formula & symmetry & case & theory & result & observed \\
\hline
K2NaScO3 & Cmme & - & r²SCAN & density 2.59 g/cm³; energy above competing phases 25 meV/atom; cohesive energy 4.46 eV/atom & - \\
AgAu5Se3 & C2/c & - & r²SCAN+rVV10 & formation energy -0.03 eV per atom & - \\
Zr5C4Sb & P63/mmc & - & r²SCAN & shear modulus 114 GPa; Young's modulus 284 GPa & - \\
GeNbO & Amm2 & - & r²SCAN & density 6.09 g/cm³; energy above competing phases 124 meV/atom; cohesive energy 5.82 eV/atom; states at Fermi level 0.26 per eV per atom & - \\
CsAgFeCrV2O9 & P21/m & - & r²SCAN+U & volume 15.7 Å³ per atom & - \\
CuCo2O3 & P63mc & - & r²SCAN+U & bulk modulus 152 GPa & - \\
Mg3RuO5 & Pmn21 & - & r²SCAN & net magnetic moment 0.00 μB per atom & - \\
Mn2FeS3 & P4/nmm & - & GGA-PBEsol & formation energy -0.52 eV per atom & - \\
MoMnSb2 & P-3m1 & - & r²SCAN+rVV10 & net magnetic moment 0.47 μB per atom & - \\
BaTe2O7 & Imma & - & r²SCAN & electronic permittivity by r2SCAN 3.89 & - \\
BaMoAgP3 & P-1 & - & r²SCAN & density 5.72 g/cm³; energy above competing phases 86 meV/atom; cohesive energy 4.10 eV/atom; states at Fermi level 0.42 per eV per atom & - \\
TeS7 & P21/c & - & HSE & computed least direct gap 2.70 eV & - \\
Li15Au & P-6m2 & - & r²SCAN & volume 19.0 Å³ per atom & - \\
CaTiVCoCu & R-3m & - & r²SCAN & formation energy -0.09 eV per atom & - \\
IrSbTe4 & P21/m & - & r²SCAN+rVV10 & formation energy -0.10 eV per atom & - \\
SrTaSO7 & P-1 & - & r²SCAN & volume 13.3 Å³ per atom & - \\
Ca2Sb2O7 & Imma & - & r²SCAN & formation energy -2.36 eV per atom & - \\
ZnAl2Si2 & Cmcm & - & r²SCAN & formation energy 0.03 eV per atom & - \\
Ge2IrO6 & Pmn21 & - & r²SCAN & density 8.16 g/cm³; energy above competing phases 51 meV/atom; cohesive energy 5.02 eV/atom; states at Fermi level 0.10 per eV per atom & - \\
BaYGaO4 & Cmcm & non-spin-polarized & r²SCAN+U & volume 13.3 Å³ per atom & - \\
AgSnF6 & P-1 & - & HSE & computed least direct gap 2.97 eV & - \\
RbBe2(BO3)F2 & R32 & - & r²SCAN & formation energy -3.04 eV per atom & - \\
ZrTe (1 0 7) & I41md & - & r²SCAN & surface energy 1.17 J/m² & - \\
YMn3Ni2 & P6/mmm & - & r²SCAN & volume 15.6 Å³ per atom & - \\
MnFe (1 1 0) & Imma & - & r²SCAN & work function 4.00 eV & - \\
Mn4Cu2Au2N & I4/mmm & - & r²SCAN & computed band gap 0.00 eV & - \\
TiSi2O5 & P-1 & - & r²SCAN & formation energy -2.91 eV per atom & - \\
Co3Ni4Pt & P-6m2 & - & r²SCAN & largest atomic moment 2.06 μB; magnetisation 1.19 T; size of the spin polarisation at Fermi level 68 %; lead of parallel spins over the best other order 97 meV per magnetic atom & - \\
Ba3Nb2Mo2O12 & R-3m & - & GGA-PBEsol & bulk modulus 197 GPa & - \\
LaFeO3 (1 1 0) & Cmcm & - & r²SCAN & surface energy 0.96 J/m² & - \\
AgInTe2 & P-4m2 & - & r²SCAN & bulk modulus 42 GPa & AgInTe2 (chalcopyrite, I-42d): bulk modulus 29.6 GPa \\
Sr2AgF7 & P21 & - & r²SCAN & formation energy -3.02 eV per atom & - \\